- rock-salt silver bromide(001) surface, 8.8 Å thick: PBE+D3(BJ) surface energy σ 0.34 J/m2
- cubic Th-Pd-Sn compound ThPdSn(110) surface (F-43m), 9.5 Å thick: r²SCAN surface energy σ 1.41 J/m2
- cubic gallium arsenide(110) surface, 10.2 Å thick: r²SCAN surface energy σ 0.73 J/m2; vs measured: surface energy = 0.76 J/m² (single crystal, (110) face, double cantilever beam)
- B20 CoGe (P213), (001) surface, 7.0 Å film: PET-OMAD-S (machine-learned potential) surface energy σ 1.51 J/m2
- B1 lead sulfide(110) surface, 4.2 Å thick: PBE surface energy σ 0.18 J/m2
- tetragonal Pd-Pb compound PdPb2(101) surface (I4/mcm), 11.3 Å thick: MACE-MPA-0 (machine-learned potential) surface energy σ 0.49 J/m2
- anti-CdI2-type dititanium oxide(10-10) surface, 15.3 Å thick: PBE (remark: doubtful: it includes the strain energy of another functional's geometry) surface energy σ 2.64 J/m2
- WC-type molybdenum mononitride(11-20) surface, 12.8 Å thick: r²SCAN surface energy σ 2.05 J/m2
- orthorhombic HfTiN (hafnium titanium nitride) (Cmmm), (010)-oriented surface, 11.2 Å thick: RPBE (remark: doubtful: it includes the strain energy of another functional's geometry) surface energy σ 2.40 J/m2
- tetragonal CsTlClI(110) surface (P4mm), 14.1 Å thick: PET-MAD-S 1.6 (machine-learned potential) surface energy σ 0.10 J/m2
- Ga2Te5 (I4/m), (100) surface, 3.9 Å film: PBEsol surface energy σ 0.39 J/m2
- orthorhombic PtNiSi2 (platinum nickel silicide) (Pmc2_1), (010)-oriented surface, 22.9 Å thick: PBE (remark: doubtful: it includes the strain energy of another functional's geometry) surface energy σ 1.96 J/m2
- monoclinic Zr-V-Ni compound ZrVNi4(100) surface (C2/m), 7.8 Å thick: PET-OMat-S (machine-learned potential) surface energy σ 2.04 J/m2
- cubic Ta-Nb-Tc compound TaNbTc2(110) surface (Fm-3m), 9.0 Å thick: SevenNet-0 (machine-learned potential) surface energy σ 2.07 J/m2
- hcp silver(10-10) surface, 14.9 Å thick: PET-MAD-S 1.6 (machine-learned potential) surface energy σ 0.95 J/m2; vs measured: Ag (Fm-3m): mean surface energy = 1.14 J/m² (crystal-vapor)
- monoclinic Co-Pd compound CoPd(001) surface (C2/m), 13.1 Å thick: BLYP (remark: doubtful: it includes the strain energy of another functional's geometry) surface energy σ 1.17 J/m2
- rhombohedral HfTiH4 (hafnium titanium hydride) (R-3m), (11-20)-oriented surface, 6.6 Å thick: PBE surface energy σ 1.60 J/m2
- CdZnS2 (P3m1), (11-20) surface, 5.9 Å film: PBEsol surface energy σ 0.41 J/m2
- fluorite-type platinum dialuminide(111) surface (Fm-3m), 10.2 Å thick: PET-OMat-S (machine-learned potential) surface energy σ 1.06 J/m2
- Al2CS (P3m1), (11-20) surface, 3.4 Å film: PBEsol surface energy σ 1.05 J/m2
- tetragonal Ag-Cu-Zn compound AgCuZn2(110) surface (P4/mmm), 8.5 Å thick: WC surface energy σ 1.55 J/m2
- rhombohedral In2Ga2AlSb5 (indium gallium aluminum antimonide) (R3m), (11-20)-oriented surface, 6.8 Å thick: revTPSS (remark: doubtful: it includes the strain energy of another functional's geometry) surface energy σ 0.44 J/m2
- TiO2(B) (C2/m), (100) surface, 11.7 Å film: PBEsol surface energy σ 0.79 J/m2; vs measured: TiO2 (rutile, P42/mnm): mean surface energy = 2.2 J/m² (anhydrous surface)
- orthorhombic Mg-Ag compound MgAg2(001) surface (Immm), 17.7 Å thick: PBE (remark: doubtful: it includes the strain energy of another functional's geometry) surface energy σ 0.95 J/m2